DFT results

crystal  space group  case  method  remark  result
Ba₂SeS  R3̄m  vacant Se site  r²SCAN+rVV10 with HSE06 band edges  further charges may be stable  unpaired electron number in the q = +2 state 0.00; unpaired electron number in the q = +1 state 1; unpaired electron number in the q = 0 state 0.00
Y3Ag2Al3  Cmcm  (100) surface, ending in Y3Ag2Al3 over Y3Ag2Al3  r²SCAN  -  WF 3.80 eV
RbSbS₂  P1̄  neutral vacant Rb site, 2i, frac. coords. 0.21 0.89 0.08, μ_Rb at the Rb-rich limit  r²SCAN+rVV10  -  E_f 3.88 eV
Ca₃Si₈P₁₄  P2₁/c  vacant Ca site, lattice site 4e (0.33, 0.15, 0.83), growth environment where the defect forms most readily  r²SCAN with HSE06 band edges  further charges may be stable  formation energy at the VBM for charge state 0 2.22 eV; formation energy at the VBM for charge state -1 2.33 eV; formation energy at the VBM for charge state -2 2.85 eV
GaVO₄  C2/m  vanadium antisite on the Ga site, at the chemical potential limit most favorable to the defect  r²SCAN with HSE06 band edges  -  formation energy at the VBM for charge state +2 -4.63 eV; formation energy at the VBM for charge state +1 -2.29 eV; formation energy at the VBM for charge state 0 0.12 eV; formation energy at the VBM for charge state -1 3.03 eV
AgIn₂SbTe₂  I4̄m2  (112) slab, InTe-terminated, with AgSb beneath  r²SCAN+rVV10  -  scalar surface stress ½ Tr f (positive if tensile) 0.7 N/m
BiIn₂GaS₆  P2₁/m  Sn dopant on a Bi site  r²SCAN+rVV10 with HSE06 band edges  -  PL band width W(300 K) for electron capture by the 0 state 0.36 eV
Ir4Ge5  P-4c2  (100) surface, ending in Ge over Ge and 4 Ir, from the bulk band edges  r²SCAN  -  electron affinity 4.36 eV
NdEr3S6  P21/m  Er on Nd's site  DD-RSH-CAM  4f levels left out  ε(2+/0) − Ev 0.37 eV; Ec − ε(2+/0) 1.73 eV
Ti₃GaC  Cmcm  (010) slab, terminated by a half layer of Ga, with 2 Ti beneath  r²SCAN  -  WF 4.13 eV
Y3ScO6  Ia-3  Zr on Sc's site  r²SCAN with HSE06 band edges  further charges may be stable  FWHM at room temperature of the luminescence from hole capture by a centre of charge 0 0.64 eV
β′-Mg₉Si₅  -  (101̄0) slab, terminated by a half layer of Si, with 3 Mg beneath  r²SCAN  -  WF 3.84 eV